Computed values

DFT-HSE06 gives a Ga atom (bonded to 4 N at 1.84 to 1.97 Å; 1.8 Å from the defect's centre; 1.5 Å into the Al0.25Ga0.75N from the interface at the N face (000-1) of Al0.25Ga0.75N) at an N dangling bond (backed by three Ga) (charge -1; 1.0 Å into the Al0.25Ga0.75N from the interface at the N face (000-1) of Al0.25Ga0.75N) in a stack of polar-oriented Al0.25Ga0.75N with Si3N4 overlayers (remark: one small model of the interface) a q_IAO(Ga) in the ground state of 0.88 e. DFT-HSE06 gives a Ga atom (bonded to 4 O at 1.83 to 1.90 Å; 2.4 Å from the defect's centre; 6.0 Å into the amorphous InGaZnO4 from the other interface) at an O vacancy with added H (charge +3; 6.3 Å into the amorphous InGaZnO4 from the interface) in a stack of a-SiO2 on a-InGaZnO4 (remark: one small model of the interface; includes a wider rearrangement of the stack; an unsure alignment; atoms move off their sites; the passivant doesn't stay bonded at the defect) a q_IAO(Ga) in the ground state of 1.04 e.